First-principles data

SiOCN (amorphous, 11 at% H, model formula Si40O40N18C10H14), reaction Si-O + NH3 → Si-NH2 + H-O of one molecule with one Si-O bond, at the bond giving the lowest saddle point located; r²SCAN on r²SCAN+rVV10 geometries (remark: barely checked against measurements; the glass is a bond-switching model; probably about 0.2 eV too low, to judge by coupled cluster on molecules); activation energy Ea from the lowest-energy pre-reaction state at the bond: 0.95 eV
the reaction Al(CH3CH(CH2)CH3)2* + IrCl(CO)3* → Al(CH3CH(CH2)CH3)2Cl* + Ir(CO)3* on Al/Ir-terminated IrAl(110); optB88-vdW//rev-vdW-DF2 (remark: the same calculation in rev-vdW-DF2 missed its lab check; only an estimate, as no saddle converged; the top lies below the separated reactants or products); activation barrier with respect to the separately adsorbed reactants: -0.14 eV
N on O's site in amorphous In-Ga-Zn oxide (In:Ga:Zn = 2:1:2), at an O site originally bonded to Ga at 1.78 Å, Ga at 1.91 Å, In at 2.15 Å, Fermi level at the conduction band minimum, against ½N2 and ½O2; DD-PBE0 (remark: a learned potential made the glass; not checked against measurements, and a related check on crystals missed; one site in one model); formation energy of the defect in the +1 charge state: 5.72 eV; formation energy of the defect in the -1 charge state: 4.19 eV
bare (0001) face of ruthenium, reaction [C5H9O2]* + Ru(tmm)(CO)3 → [C5H9O2]Ru(tmm)(CO)2* + CO (Ru(tmm)(CO)3 = tricarbonyl(trimethylenemethane)ruthenium) at a full inhibitor layer of pivalic acid (bound by tBuCOOH → C5H9O2* + ½ H2; 3.8 per nm²), less one molecule per cell,, 1.57 nm² slab cell, gas phase at 10 Pa; transition-state theory on rev-vdW-DF2//r²SCAN+rVV10 (remark: not checked against measurements; from a constrained structure, not a true saddle; the products lie above the transition state; the separated products may be too high; with estimated vibrations); log10(r_net / s⁻¹) per site at 150 °C, competing reactions neglected: -12.9; log10(r_net / s⁻¹) per site at 250 °C, competing reactions neglected: -10.3; log10(r_net / s⁻¹) per site at 350 °C, competing reactions neglected: -8.6
L12 ScPt3, at the r2SCAN equilibrium geometry; HSE06 + Boltzmann transport with a constant mean free path (remark: not checked against measurements); orbital MR (B ⊥ I, Bλ = 100 T nm, three-axis average): 0.91 %; orbital MR (B ⊥ I, Bλ = 1000 T nm, three-axis average): 27 %; ordinary (orbital) longitudinal magnetoresistance averaged over three axes at a field–mean-free-path product of 100 T nm: 0.67 %; ordinary (orbital) longitudinal magnetoresistance averaged over three axes at a field–mean-free-path product of 1000 T nm: 24 %
free-standing (101) slab of tetragonal (P42/nmc) ZrO2 with 5 cation layers, hkl in the 3.6 × 3.6 × 5.2 Å cell setting, NH-for-O substitution at 2 per 45 Å² on each face; LDA on r²SCAN+rVV10 geometries (remark: not checked against measurements); surface energy per unit area (mean of both faces, relative to the crystal and free NH3 and H2O at 0 K): 2.10 J/m2; energy with respect to the bulk monoclinic (P21/c) phase and isolated NH3 and H2O molecules at 0 K: 649.5 meV per cation; total energy of the corresponding bulk phase relative to the bulk m-phase (P21/c): 54.7 meV per cation; E(products) − E(reactants) per O replaced by NH when the bare slab reacts with NH3 and liberates H2O: 0.972 eV
Si(100)-(2×1) surface with every surface dimer terminated by one F per atom, etch step (*Ge)(*Si)SiF2 + HF(g) → (*Si)SiF3 + *GeH (HF breaking the Si-Ge back bond; once the site has reacted with 1 F2; Ge in place of one of the site's Si neighbours), 1.18 nm² supercell; transition-state theory on rev-vdW-DF2//r²SCAN+rVV10 (remark: r2SCAN+rVV10 missed its lab check on barriers); log10 of the rate in s⁻¹ at which a free site reacts over the barrier with the gas at 1 Torr, 25 °C: -13.4; log10 of the rate in s⁻¹ at which a free site reacts over the barrier with the gas at 1 Torr, 250 °C: -6.5; log10 of the rate in s⁻¹ at which a free site reacts over the barrier with the gas at 1 Torr, 600 °C: -2.8; log10 of the unimolecular rate constant in s⁻¹ at 25 °C, adsorbed state to transition state: -7.9; log10 of the unimolecular rate constant in s⁻¹ at 250 °C, adsorbed state to transition state: 0.7
bare W(110), surface W atom (bonded to H and 10 W, and to C and Si of the adsorbate; 0.1 Å above the adsorbate-free surface's top heavy atom; one of 2 alike) beside reacted SiMe3Cl (split into C3H9Si (on W) and Cl (on W)), coverage 0.88 per nm²; r²SCAN ΔSCF on r²SCAN+rVV10 geometries (remark: its lab check passed, but had no case like this; other products may be lower); W 4f7/2 core-electron binding energy (CEBE) from EF on a scale anchored to one measured line: 31.32 eV; binding energy offset of the tungsten 4f7/2 photoemission peak from the substrate's own peak: -0.07 eV; initial-state term of ΔEB(W 4f7/2) relative to the substrate line: 0.05 eV; final-state contribution to the W 4f7/2 core-level shift relative to the substrate peak: -0.12 eV